{"formula": "Al2PAs", "sg": "P3m1", "case": "(11-20) surface, 11.9 Å film", "xc": "DFT (r2SCAN)", "remark": "doubtful: it includes the strain energy of another functional's geometry", "surface energy σ [J/m2]": 0.84}
{"formula": "Mg2ZnSTe2(11-20)", "sg": "P3m1, no. 156", "case": "8.7 Å thick film", "xc": "DFT (PBE)", "surface energy σ [J/m2]": 0.15}
{"formula": "InGaSb2", "sg": "P3m1", "case": "(11-20) surface, 11.1 Å film", "xc": "PET-MAD-S 1.6+D3(BJ) (machine-learned potential)", "surface energy σ [J/m2]": 0.54}
{"formula": "Rb2PdC2", "sg": "P-3m1", "case": "(11-20) surface, 5.3 Å film", "xc": "DFT (PBE)", "remark": "doubtful: it includes the strain energy of another functional's geometry", "surface energy σ [J/m2]": 0.26}
{"formula": "In2AlP2As(11-20)", "sg": "P3m1, no. 156", "case": "6.2 Å thick film", "xc": "PET-OMat-S (machine-learned potential)", "surface energy σ [J/m2]": 0.65}
{"formula": "zirconium titanate(100)", "sg": "C2/m, no. 12", "case": "15.6 Å thick film", "xc": "DFT (PBE)", "surface energy σ [J/m2]": 0.78}
{"formula": "Fe2CoAl(110)", "sg": "P4/mmm, no. 123", "case": "7.7 Å thick film", "xc": "DFT (PBEsol)", "surface energy σ [J/m2]": 2.35}
{"formula": "FePdSi2(100)", "sg": "P2_1, no. 4", "case": "13.9 Å thick film", "xc": "DFT (r2SCAN)", "remark": "doubtful: it includes the strain energy of another functional's geometry", "surface energy σ [J/m2]": 1.22}